Computed values

Within vdW-DF-cx, tetragonal Sc$_{2}$Te (space group I4/mmm, #139) is found to have a computed band gap E$_{g}$ of 0.0 eV.

Within hybrid DFT (HSE06), an orthorhombic Mo$_{2}$NbPt(110) slab (space group Ama2, #40) (thickness t = 6.1 Å) is found to have a computed band gap E$_{g}$ of 0.0 eV.

a cubic GaIn$_{8}$Pt$_{3}$(111) slab (space group Pm$\bar{3}$m, #221) (thickness t = 3.7 Å) was studied in DFT (r2SCAN), where its computed band gap E$_{g}$ equals 0.0 eV.

a rhombohedral Ba$_{4}$BrHN$_{2}$(11$\bar{2}$0) slab (space group R$\bar{3}$m, #166) (thickness t = 10.0 Å) was studied in DFT (LDA), where its computed band gap E$_{g}$ equals 1.0 eV.

The (110) surface of TiNiAg (space group I4mm) (8.9 Å film) was studied in hybrid DFT (HSE06), where its computed band gap E$_{g}$ equals 0.0 eV.

Within hybrid DFT (HSE06), a tetragonal CaScSe$_{2}$(110) slab (space group P4/mmm, #123) (thickness t = 14.0 Å) is found to have a computed band gap E$_{g}$ of 0.0 eV.

Within hybrid DFT (HSE06), monoclinic Ba$_{8}$FeGa$_{3}$Se$_{4}$ (space group Cm, #8) is found to have a computed band gap E$_{g}$ of 0.0 eV.

tetragonal CrCu$_{2}$S$_{4}$ (space group P$\bar{4}$2m, #111) was studied in hybrid DFT (HSE06), where its computed band gap E$_{g}$ equals 1.1 eV.